Relaxed structures from a DFT study of a free-standing (112) film of 8 cation layers cut from tetragonal (P42/nmc) HfO2; indexed on a 3.6 × 3.6 × 5.2 Å cell, at -3% biaxial strain, bare

They can include metastable forms, forms that only their symmetry keeps from distorting, and reference structures, such as a clean host or a free molecule. Many lattices were held, and may come from another functional. Learned potentials proposed many of the starting structures, and made any amorphous part.

A film (16 Hf and 32 O atoms), relaxed in r2SCAN+rVV10:
48
Lattice="4.8908 0 0 0 6.996 0 0 0 29.3" pbc="T T F"
O 3.031 5.393 6.978
O 1.092 1.796 7.677
O 3.446 2.144 7.789
Hf 2.322 0.116 7.892
Hf 2.285 3.82 7.963
O 1.002 5.559 8.221
O 3.763 6.985 9.207
Hf 4.724 1.927 9.298
O 3.539 4.112 9.589
O 1.123 3.527 9.793
Hf 0.116 5.543 9.986
O 1.223 0.441 10.062
O 3.521 1.886 11.028
Hf 2.574 3.723 11.449
O 1.247 5.363 11.73
O 3.67 5.867 11.676
Hf 2.302 0.451 11.849
O 1.356 2.303 12.272
O 3.821 3.684 13.037
Hf 4.74 5.601 13.44
O 3.655 0.718 13.603
O 1.216 0.173 13.68
Hf 0.145 2.257 13.895
O 1.067 4.159 14.268
O 3.511 5.537 15.027
Hf 2.59 0.443 15.401
O 3.661 2.527 15.617
O 1.21 1.984 15.692
Hf 2.294 4.095 15.855
O 1.375 6.012 16.26
O 3.801 0.397 17.025
Hf 4.746 2.25 17.447
O 1.224 3.828 17.621
O 3.691 4.337 17.564
Hf 0.128 5.974 17.848
O 1.074 0.816 18.269
O 3.663 2.259 19.229
Hf 2.561 4.152 19.309
O 3.566 6.17 19.505
O 1.092 5.585 19.709
Hf 2.278 0.774 19.998
O 1.314 2.712 20.089
O 3.447 4.137 21.074
Hf 4.729 5.88 21.334
Hf 4.769 2.588 21.408
O 1.002 0.555 21.509
O 3.538 0.909 21.618
O 0.583 4.307 22.322
